Computed values

According to isotropic Eliashberg theory in r2SCAN, Cu5Ge [R32] has a superconducting transition temperature from isotropic Eliashberg theory of 0.0 K. At the r2SCAN+rVV10 level, the silver niobium selenide AgNb₂Se₄ [P3m1, trigonal] shows a formation enthalpy of -0.83 eV atom⁻¹. At the an independent-particle absorption spectrum (r2SCAN, shifted to HSE06's gap) level, Cd₈Te₇Se [F-43m, cubic] shows an optical absorption edge taken at α = 1 μm⁻¹ of 1.43 eV, a zero-frequency birefringence at the independent-particle level of 0.000, a spread in the absorption edge across light polarizations of 0.00 eV, a n(0) (IPA) of 2.65, an electronic contribution to the relative permittivity at the independent-particle level of 7.05 and a theoretical maximum solar cell efficiency for a film 100 nm thick of 17.6 %. According to PBEsol, from the optical spectrum, HfZrTi2Sb2 [I4mm] (wavelength: 555, thickness: 200) has a Drude plasma energy ħω_p of 3.39 eV. At the DFT (r2SCAN) level, the calcium iridium silicide Ca₃Ir₄Si₄ [I-43m, cubic] shows a modulus of rigidity of 60 GPa and a Young's modulus (Y) of 158 GPa. At the DFT (r2SCAN) level, BaIrIn₆ intermetallic [P4/mmm, tetragonal] shows a magnetic moment per atom of 0.00 μB/atom. According to DFT (r2SCAN), the aluminum titanium oxide AlTi₂O₅ [Cmcm, orthorhombic] has a theoretical density of 3.88 g cm⁻³, an energy relative to the most stable decomposition products of 28 meV/atom and a cohesion energy of 6.65 eV atom⁻¹. At the r2SCAN+U level, Mn₂Ge₃O₈ [C2/m, monoclinic] shows a formation enthalpy of -1.97 eV atom⁻¹. At the hybrid DFT (HSE06) level, the barium tantalum oxide Ba₂Ta₂O₇ [Cmcm, orthorhombic] shows a calculated band gap of 4.42 eV. According to DFT (r2SCAN), a (001) slab of magnesium nickel boride Mg₂Ni₅B₄ [C2/m, monoclinic] (spin-paired calculation) (remark: perhaps lowered by a distortion) has a surface energy γ of 1.35 J/m². According to DFT (r2SCAN), Na2Pd2Sb [C2/c] has a formation enthalpy of -0.41 eV atom⁻¹. According to Boltzmann equation in the hybrid HSE06, the scandium selenide ScSe₂ [C2/m, monoclinic] (temperature: 300) has an average lattice thermal conductivity at room temperature from the Boltzmann transport equation (HSE06) of 5.91 W m-1 K-1, a lowest directional lattice thermal conductivity at room temperature from the Boltzmann transport equation with HSE06 of 2.68 W m-1 K-1, a max-to-min anisotropy ratio of the phonon thermal conductivity at room temperature from HSE06 BTE calculations of 3.04, an average phonon linewidth as a percentage of frequency at room temperature from a BTE calculation at the HSE06 level of 1.54 % and an off-diagonal fraction κOD/κL at room temperature from phonon Boltzmann transport at the HSE06 level of 2.10 %.